Computed values

Task: estimate the PBEsol result for ZnKRb3P2 (R3m, no. 160).
Answer: ρ 2.771 g/cm3, average nearest-neighbor distance 2.864 Å, unit-cell edge length a 5.790 Å, length of lattice vector c 26.18 Å, average distance from K to its 9 nearest neighbors 3.713 Å and average distance from Rb to its 9 nearest neighbors 3.668 Å

Task: estimate the PBEsol result for Cu2Ru3Ir (P-3m1, no. 164).
Answer: ρ 13.19 g/cm3, average nearest-neighbor distance 2.593 Å, unit-cell edge length a 5.321 Å, length of lattice vector c 6.391 Å and average distance from Ru to its 12 nearest neighbors 2.639 Å

Q: What does r²SCAN give for Fe13In2Ga (Amm2)?
A: The ρ is 8.178 g/cm3, the average nearest-neighbor distance is 2.496 Å, the unit-cell edge length a is 8.334 Å, the length of lattice vector b is 5.841 Å, the length of lattice vector c is 8.555 Å and the average distance from Ga to its 14 nearest neighbors is 2.759 Å.

Task: estimate the r²SCAN result for Al6AgNiCu4 (I4/mmm, no. 139).
Answer: ρ 6.090 g/cm3, average nearest-neighbor distance 2.565 Å, unit-cell edge length a 4.298 Å, length of lattice vector c 17.20 Å, average distance from Ni to its 8 nearest neighbors 2.614 Å and average distance from Ag to its 8 nearest neighbors 2.614 Å

Q: What does r²SCAN give for Au8Rh (I4/mmm, no. 139)?
A: The ρ is 18.08 g/cm3, the average nearest-neighbor distance is 2.848 Å, the unit-cell edge length a is 8.648 Å, the length of lattice vector c is 4.122 Å and the average distance from Au to its 12 nearest neighbors is 2.896 Å.

Task: estimate the r²SCAN result for Fe4Sc2SiGeC2 (Amm2, no. 38).
Answer: ρ 5.938 g/cm3, average nearest-neighbor distance 1.996 Å, unit-cell edge length a 6.646 Å, length of lattice vector b 3.595 Å, length of lattice vector c 10.26 Å and average distance from Si to its 6 nearest neighbors 2.285 Å

Task: estimate the HSE06 result for ordered Sn1.5Si1.5N4 (Pm, no. 6).
Answer: ρ 4.963 g/cm3, average nearest-neighbor distance 1.808 Å, unit-cell edge length a 8.184 Å, length of lattice vector b 3.140 Å, length of lattice vector c 8.250 Å and ∠(a, c) of the conventional cell 119.3 deg

Q: What does r²SCAN give for GaTa4Se4S4 (F-43m, no. 216)?
A: The ρ is 7.486 g/cm3, the average nearest-neighbor distance is 2.406 Å, the unit-cell edge length a is 10.32 Å and the average nearest-neighbor distance for selenium atoms is 2.403 Å.

Task: estimate the r²SCAN result for BiSbAsP (P1, no. 1).
Answer: ρ 6.824 g/cm3, average nearest-neighbor distance 2.670 Å, unit-cell edge length a 5.983 Å, length of lattice vector b 5.984 Å, length of lattice vector c 7.058 Å and average distance from As to its 6 nearest neighbors 3.027 Å

Task: estimate the r²SCAN result for Cu6AlTi (Pmm2, no. 25).
Answer: ρ 7.667 g/cm3, average nearest-neighbor distance 2.524 Å, average distance from Ti to its 12 nearest neighbors 2.611 Å and average distance from Al to its 12 nearest neighbors 2.593 Å

Task: estimate the r²SCAN result for ZnIn2N (Cmcm, no. 63).
Answer: ρ 7.596 g/cm3, average nearest-neighbor distance 2.424 Å, unit-cell edge length a 3.359 Å, length of lattice vector b 16.59 Å, length of lattice vector c 4.848 Å and average distance from In to its 2 nearest neighbors 2.353 Å

Q: What does r²SCAN give for Mo13Nb2Ta (P4/mmm, no. 123)?
A: The ρ is 10.47 g/cm3, the average nearest-neighbor distance is 2.741 Å, the unit-cell edge length a is 6.349 Å, the length of lattice vector c is 6.348 Å, the average distance from Nb to its 8 nearest neighbors is 2.753 Å and the average distance from Ta to its 8 nearest neighbors is 2.756 Å.

Task: estimate the r²SCAN result for AlTiO3 (Pnma, no. 62).
Answer: ρ 4.558 g/cm3, average nearest-neighbor distance 1.913 Å, unit-cell edge length a 5.194 Å, length of lattice vector b 7.101 Å, length of lattice vector c 4.854 Å and average distance from Al to its 6 nearest neighbors 1.892 Å

Task: estimate the r2SCAN+D3(BJ) result for CuNi2TeS5 (Cm, no. 8).
Answer: ρ 5.219 g/cm3, average nearest-neighbor distance 2.279 Å, unit-cell edge length a 11.20 Å, length of lattice vector b 3.464 Å, length of lattice vector c 7.740 Å and ∠(a, c) of the conventional cell 96.70 deg

Task: estimate the r²SCAN result for PdAsN (P213, no. 198).
Answer: ρ 8.035 g/cm3, average nearest-neighbor distance 1.953 Å, unit-cell edge length a 5.446 Å, average nearest-neighbor distance for nitrogen atoms 1.814 Å and average nearest-neighbor distance for arsenic atoms 1.814 Å

Q: What does PBEsol give for ScCdMgLiTe4 (C2, no. 5)?
A: The ρ is 4.372 g/cm3, the average nearest-neighbor distance is 2.765 Å, the average distance from Cd to its 4 nearest neighbors is 2.821 Å and the average distance from Mg to its 4 nearest neighbors is 2.793 Å.